Calculated properties

* α-MnMoO4 in C2/m, (110) surface, ending in O over O and Mn2O4: r2SCAN+U local magnetic moment of the topmost Mn atoms 4.13 μB
* BaTa2O6(010) surface in #55, terminated by a half-occupied layer of Ba over O, from the bulk band edges: DFT-HSE06 electron affinity (EA) 2.24 eV
* Ga2TeSe4 in #87, phosphorus-on-selenium substitution (P_Se): r2SCAN+rVV10 with HSE06 band edges (0/1-) acceptor level above the valence band 0.40 eV, (0/1-) acceptor level below the conduction band 1.80 eV
* BaIr2O6 in #162, neutral oxygen monovacancy (V_O), O-rich chemical potentials: DFT-r2SCAN formation energy without structural relaxation 3.20 eV, net magnetic moment change Δμ 0.0 μB
* 4H-SiC, beryllium-fluorine pair (Be_Si–F_C): DFT-HSE06 (remark: shallow levels aren't counted) max. stable charge state 1 e, minimum stable charge -1 e
* Chevrel-phase BaMo6S8, single tin impurity atom: DFT-r2SCAN (remark: it replaces Ba) ΔH_sol at saturation 0.68 eV, volume change of the host lattice -7.6 Å³ per solute atom
* PdScF6(010) surface in #2, terminated by F over 2 F: DFT-r2SCAN local magnetic moment of the topmost Pd atoms 0.59 μB
* CuAl0.107B0.893Se2 in I-42d, random alloy: DFT-r2SCAN mixing energy 12.6 meV/atom, solid-solution interaction parameter W 0.528 eV per shared site, crystallographic density Dx 5.59 g/cc, V/V_Vegard − 1 0.0 %
* Mg0.75Ni1.25GeO4 in #227, chemically disordered alloy: r2SCAN+U mean abs. μ_spin in Ni spheres 1.70 μB
* GeSi7 in #215, nitrogen-on-germanium substitution (N_Ge), in the growth regime where the defect forms most readily: r2SCAN with HSE06 band edges formation energy in the +1 charge state with the Fermi level at the valence band maximum 3.21 eV, formation energy in the 0 charge state with the Fermi level at the valence band maximum 3.98 eV, formation energy in the -1 charge state with the Fermi level at the valence band maximum 4.79 eV
* CaBi2O4 in #12, calcium self-interstitial (Ca_i): DFT-HSE06 (remark: further charges may be stable) (2+/1+) double donor level above the valence band 2.85 eV, (2+/1+) double donor level below the conduction band 0.06 eV, (1+/0) donor level above the valence band 2.90 eV, (1+/0) donor level below the conduction band 0.02 eV
* Ca2MnWO6(010) surface in #14, terminated by O over O: r2SCAN+U local magnetic moment of the topmost Mn atoms 3.97 μB
* Sr14Al8Ge3(10-11) surface in #148, terminated by Sr2Al (out of Sr3Al2) over Al, from the bulk band edges: DFT-r2SCAN electron affinity (EA) 2.85 eV
* SmOF in #166, antisite oxygen on the fluorine sublattice (O_F): DD-RSH-CAM (remark: 4f levels left out) (1+/0) donor level above the valence band 0.46 eV, (1+/0) donor level below the conduction band 7.54 eV, (0/1-) acceptor level above the valence band 2.45 eV, (0/1-) acceptor level below the conduction band 5.54 eV
* KBi2CuS4 in #36, nitrogen-on-sulfur substitution (N_S), at (0, 0.27, 0.64), Wyckoff 4a: r2SCAN with HSE06 band edges (remark: further charges may be stable) number of unpaired electrons in the 0 charge state 1, number of unpaired electrons in the -1 charge state 0.00
* Zn2Si2As3P in #5, phosphorus monovacancy (V_P): r2SCAN with HSE06 band edges (remark: further charges may be stable) full width at half maximum of the emission band at 300 K for electron capture at charge +1 0.23 eV
* CuAu-ordered GaAlN2 in #115, silicon-on-gallium substitution (Si_Ga): r2SCAN with HSE06 band edges (1+/0) donor level above the valence band 4.12 eV, (1+/0) donor level below the conduction band 0.05 eV
* Ba2Cd(HPO4)2(H2PO4)2(011) surface in #14, terminated by H (out of BaHO2) over BaO2 (out of BaHO2) and HO: DFT-r2SCAN change in distance of the outermost H atoms from the slab midplane on relaxation -0.02 Å
* InGaZnO4 in #10, nitrogen-vacancy pair (N_O–V_O), ordered mixed crystal: DFT-HSE06 (remark: the host may rearrange around N_O–v_O(+7); N_O–v_O(+7) may not be converged; N_O(+5) may not be converged) pairing energy for EF at the VBM (isolated defects minus complex) -1.73 eV
* Sr2AlNbO6 in #225, tungsten-on-niobium substitution (W_Nb): DFT-HSE06 (remark: further charges may be stable) (1+/0) donor level above the valence band 3.47 eV, (1+/0) donor level below the conduction band 1.04 eV, (0/1-) acceptor level above the valence band 4.05 eV, (0/1-) acceptor level below the conduction band 0.47 eV
* Mg3ZnO4 in #65, oxygen monovacancy (V_O), Wyckoff position 4h (0.25, 0, 0.5): r2SCAN with HSE06 band edges (remark: further charges may be stable) (2+/1+) double donor level above the valence band 2.70 eV, (2+/1+) double donor level below the conduction band 2.59 eV, (1+/0) donor level above the valence band 3.17 eV, (1+/0) donor level below the conduction band 2.12 eV
* Ba2BN2F in Pnma, Ba vacancy, site 4c at 0.18 0.25 0.51: DD-RSH-CAM (2+/1+) double donor level above the valence band 0.03 eV, (2+/1+) double donor level below the conduction band 4.81 eV, (1+/1-) transition level above the valence band 1.20 eV, (1+/1-) transition level below the conduction band 3.64 eV, (1-/2-) double acceptor level above the valence band 1.53 eV, (1-/2-) double acceptor level below the conduction band 3.30 eV
* Y14ScIn(100) surface in #123, terminated by Y0.5In0.5 (out of Y3In) over 4 Y: DFT-r2SCAN electron work function 3.20 eV
* Ba2Sn0.5Zr0.5O4 in #139, chemically disordered alloy: DFT-HSE06 calculated band gap with SOC 4.99 eV, calculated minimum direct band gap 5.23 eV, calculated band-gap bowing -0.79 eV
* CsSbF4(201) surface in #55, terminated by a half-occupied layer of F over F, from the bulk band edges: DFT-r2SCAN ionization potential (IP) 6.83 eV
* YAl2(111) surface in #227, terminated by a half-occupied layer of Y over Al and, on the other side, terminated by a half-occupied layer of Y over 3 Al: DFT-r2SCAN average surface energy 1.46 J m-2, mean surface stress (fxx + fyy)/2 (tension positive) 1.7 N/m
* YRhGa in Pnma, (001) surface, ending in Ga over Rh: DFT-r2SCAN change in distance of the outermost Ga atoms from the slab midplane on relaxation -0.14 Å
* CaMg2Bi2 in #164, interstitial hydrogen atom (H_i): r2SCAN+rVV10 with HSE06 band edges (remark: further charges may be stable) (1+/1-) transition level above the valence band 0.10 eV, (1+/1-) transition level below the conduction band 1.02 eV
* AgCu2TaSe4 in #111, vanadium-on-tantalum substitution: r2SCAN+rVV10 with HSE06 band edges 0–0 transition energy for hole capture starting from charge state -1 1.72 eV, relaxation energy for hole capture in charge state -1 0.10 eV, mean phonon energy ħω for hole capture at q = -1 27 meV, lower bound on the Huang–Rhys factor S for hole capture in charge state -1 3.6, classical energy barrier for hole capture by multiphonon emission at charge -1 6.91 eV, peak emission energy Eem for hole capture at charge -1 (if radiative) 1.62 eV
* BeZnSi2P4 in #82, antisite silicon on the beryllium sublattice (Si_Be), in the growth regime where the defect forms most readily: r2SCAN with HSE06 band edges (remark: further charges may be stable) defect formation energy with EF halfway between the VBM and CBM 0.56 eV
* AgPdZr2F11(11-1) surface in #12, terminated by PdF2 over F, from the bulk band edges: DFT-r2SCAN ionization potential (IP) 6.92 eV
* CsCd4As3 in P4/mmm, (001) surface, ending in half a plane of Cs over As: r2SCAN+rVV10 mean in-plane tensile surface stress -0.1 N/m